First-principles data

| compound | system | functional | result |
|---|---|---|---|
| pair of neutral Y and Pt atoms in vacuum | unrestricted formalism, lowest electronic state obtained | scalar-relativistic r2SCAN | expectation value of S² (0.8 Å apart) 3.75; expectation value of S² (0.9 Å apart) 0.77; expectation value of S² (1 Å apart) 0.77; expectation value of S² (1.1 Å apart) 0.76; expectation value of S² (1.2 Å apart) 0.76; expectation value of S² (1.3 Å apart) 0.76 |
| an isolated pair of neutral Al and Xe atoms | lowest electronic state found, spin-unrestricted | scalar-relativistic r2SCAN | expectation value of S² (1.2 Å apart) 0.79; expectation value of S² (1.3 Å apart) 0.78; expectation value of S² (1.4 Å apart) 0.78; expectation value of S² (1.5 Å apart) 0.77; expectation value of S² (1.6 Å apart) 0.77; expectation value of S² (1.8 Å apart) 0.77 |
| an isolated pair of neutral Li and Cr atoms | lowest electronic state found, spin-unrestricted | scalar-relativistic r2SCAN | expectation value of S² (2.2 Å apart) 8.92 |
| pair of neutral In and Hg atoms in vacuum | unrestricted formalism, lowest electronic state obtained | scalar-relativistic r2SCAN | expectation value of S² (2.6 Å apart) 0.76; expectation value of S² (2.8 Å apart) 0.76 |